| compound | system | functional | remark | activation barrier from the adsorbed reactant [eV] |
|---|---|---|---|---|
| H-transfer step from adsorbed Ru(CH2CHCH2)2 to the Ru(0001) surface, Ru(CH2CHCH2)2* → Ru(CH2CHCH2)(CH2CHCH)* + H* | - | rev-vdW-DF2 | this method missed its lab check; the barrier may be far too high, as the path may not begin at the reactant's lowest pose | 0.43 |
| reaction MoHCp2* → MoCp2* + H* on Mo(110) | - | optB88-vdW//rev-vdW-DF2 | the same calculation in rev-vdW-DF2 missed its lab check | 0.11 |
| decomposition of surface-bound CO2 to surface-bound CO and O on Rh(211) already carrying 15.0 O adatoms per nm² | slab cell with a surface area of 1.07 nm² | r²SCAN+rVV10//rev-vdW-DF2 | the same calculation in rev-vdW-DF2 missed its lab check on clean surfaces' barriers; the surface itself rearranges; the barrier may be too high, as the path starts above the reactants' lowest state; the layer rearranges into a higher form than its reference, and a lower one may exist; the search may have missed a lower arrangement of the layer; the slab's lower magnetic state isn't used | 2.32 |
| the reaction CH3CH2CHC* → CH3CHCHC* + H* on N/Ti-terminated TiN(100) | - | r²SCAN+rVV10//rev-vdW-DF2 | the same calculation in rev-vdW-DF2 missed its lab check | 1.18 |
| the reaction CH2CH(CH2)O* → CH2CHCH2* + O* on Ir(211) | - | r²SCAN+rVV10//rev-vdW-DF2 | the same calculation in rev-vdW-DF2 missed its lab check | 0.69 |
| dissociation of adsorbed SiBrI into SiI* and Br* on Si-terminated t-MoSi2(112) (tetragonal) | - | optB88-vdW//rev-vdW-DF2 | the same calculation in rev-vdW-DF2 missed its lab check | 0.18 |
| SiI3OC(CH3)(CHC(CH3)(O))* → SiI2OC(CH3)(CHC(CH3)(O))* + I* on the Ru/Si-terminated (110) surface of CsCl-type RuSi | - | r²SCAN+rVV10//rev-vdW-DF2 | the same calculation in rev-vdW-DF2 missed its lab check; a lower, chelated state may have been missed; it probably has a faster way to split | 0.17 |